DFT results

Q: What does r²SCAN give for a-SiO2/(Dy,Te)O_x/a-HfO2 (Dy:Te = 50:50 in the interlayer) (remark: a learned potential made the glass)?
A: The threshold shift is -0.474 V, the added thickness is 3.09 Å and the energy per cation from its crystalline oxide is -0.268 eV.

Task: estimate the r²SCAN+rVV10 result for the Cd(0001)/Mo2N(001) interface.
Answer: work of separation 1.75 J/m², work of adhesion (at most twice the metal's surface energy) 0.919 J/m², contact angle 0 degrees and spacing 2.44 Å

Q: What does r²SCAN+rVV10 with HSE06 band edges give for orthorhombic RuAs2(101) covered by tetragonal SrHBr(001)?
A: The valence offset (film less substrate) is -2.13 eV and the conduction offset (film less substrate) is 1.65 eV.

Q: What does r²SCAN+rVV10 give for YOI on PtO2?
A: The binding energy is 13.4 meV/Å², the spacing is 3.19 Å and the interface dipole is -0.151 eV.

Q: What does r²SCAN+rVV10 with HSE06 band edges give for Pm-3m CsBr(100) on Fm-3m MgO(100)?
A: The valence offset (film less substrate) is -1.59 eV and the conduction offset (film less substrate) is -2.72 eV.

Q: What does r²SCAN+rVV10 give for MoSi2-type TaNi2(001) deposited on tetragonal ZrO2(001)?
A: The shortest distance across is 1.84 Å and the interface dipole is 0.529 eV.

Task: estimate the r²SCAN+rVV10 result for tetragonal AlInAs2(001) [zincblende (100)] deposited on trigonal Te(10-10).
Answer: work of separation 0.685 J/m², shortest distance across 2.67 Å and interface dipole -0.212 eV

Task: estimate the r²SCAN+rVV10 result for body-centered tetragonal In(101) deposited on fcc Ac(100), fit 2.
Answer: work of separation 1.68 J/m², shortest distance across 3.36 Å and contact potential 1.39 eV